Calculated properties

[r²SCAN] (3 1 0) Cr3Si-type Nb3Si surface: work function = 3.95 eV